{"formula": "tolovkite (IrSbS)", "xc": "r2SCAN + SOC", "undoped Seebeck coefficient (900 K) [μV/K]": 296}
{"formula": "6R-PbI2", "case": "conduction electrons", "xc": "HSE06 + SOC", "Seebeck coefficient at 900 K (doping 1e+18 per cm³) [μV/K]": -593, "Seebeck coefficient at 900 K (doping 1e+19 per cm³) [μV/K]": -395, "Seebeck coefficient at 900 K (doping 1e+20 per cm³) [μV/K]": -204, "Seebeck coefficient at 900 K (doping 1e+21 per cm³) [μV/K]": -53}
{"formula": "Ba2MoO3F4", "sg": "Cc, #9", "xc": "r2SCAN", "remark": "signs depend on the cell's orientation", "second-harmonic coefficient (d33) [pm/V]": -4.95, "second-harmonic coefficient (d13) [pm/V]": 2.74, "second-harmonic coefficient (d32) [pm/V]": -1.24, "second-harmonic coefficient (d31) [pm/V]": -1.23, "second-harmonic coefficient (d12) [pm/V]": 0.62, "second-harmonic coefficient (d11) [pm/V]": 0.33}
{"formula": "Bi3O3(AsO4)", "sg": "R3m, #160", "xc": "r2SCAN", "remark": "signs depend on the cell's orientation", "electrons' part of the Pockels coefficient (r33) [pm/V]": 0.97, "electrons' part of the Pockels coefficient (r51) [pm/V]": 0.69, "electrons' part of the Pockels coefficient (r13) [pm/V]": 0.76, "electrons' part of the Pockels coefficient (r22) [pm/V]": 0.85}
{"formula": "BaPtAs2", "sg": "Cmcm, #63", "xc": "PBEsol + SOC", "resistivity at 300 K [μΩ cm]": 43.0}
{"formula": "Ba3Sc2TeO9", "sg": "P63mc, #186", "xc": "r2SCAN", "rms displacement at 298 K (Ba, c) [Å]": 0.099, "rms displacement at 298 K (Ba, perpendicular to c) [Å]": 0.086, "rms displacement at 298 K (Sc, c) [Å]": 0.062, "rms displacement at 298 K (Sc, perpendicular to c) [Å]": 0.066, "rms displacement at 298 K (Te, c) [Å]": 0.056, "rms displacement at 298 K (Te, perpendicular to c) [Å]": 0.060}
{"formula": "B-Ta2O5", "xc": "r2SCAN", "Frohlich mass (hole) [m_e]": 4.3, "Frohlich mass (electron) [m_e]": 2.8}
{"formula": "BaSrAg2S2F2", "sg": "P4mm", "xc": "r2SCAN", "powder d [pm/V]": 1.67, "largest d with pump and harmonic polarised alike [pm/V]": 1.98, "Miller ratio [pm/V]": 0.033}
{"formula": "C6H16Cl2N2", "sg": "P21/c, #14", "xc": "r2SCAN+rVV10", "vibrational free energy (50 K) [meV/atom]": 245, "vibrational free energy (100 K) [meV/atom]": 244, "vibrational free energy (200 K) [meV/atom]": 238, "vibrational free energy (298 K) [meV/atom]": 230, "vibrational free energy (600 K) [meV/atom]": 190, "vibrational free energy (1000 K) [meV/atom]": 103}
{"formula": "IrSbSe", "sg": "Pca21, #29", "case": "hole carriers", "xc": "HSE06 + SOC", "Seebeck coefficient at 600 K (doping 1e+18 per cm³) [μV/K]": 694, "Seebeck coefficient at 600 K (doping 1e+19 per cm³) [μV/K]": 496, "Seebeck coefficient at 600 K (doping 1e+20 per cm³) [μV/K]": 301, "Seebeck coefficient at 600 K (doping 1e+21 per cm³) [μV/K]": 123}
{"formula": "Na4SnS4", "sg": "P-421c", "case": "electrons", "xc": "HSE06 + SOC", "Seebeck coefficient at 600 K (doping 1e+18 per cm³) [μV/K]": -442, "Seebeck coefficient at 600 K (doping 1e+19 per cm³) [μV/K]": -250, "Seebeck coefficient at 600 K (doping 1e+20 per cm³) [μV/K]": -92}
{"formula": "SrCl2·2H2O", "sg": "C2/c, #15", "xc": "r2SCAN+rVV10", "mean phonon frequency (Sr) [cm-1]": 114, "mean phonon frequency (O) [cm-1]": 390, "mean phonon frequency (H) [cm-1]": 1646, "mean phonon frequency (Cl) [cm-1]": 148}